Simulation summary

With DFT (PBE), we obtain for Rb2TaNbO6 (Pmm2) (at 5 GPa) a computed minimum vertical band gap of 2.201 eV.

Calculations on AlIn3N4 (#6) (-1.5% equibiaxial strain in (100)) with optB88-vdW yield a computed minimum vertical band gap of 0.388 eV.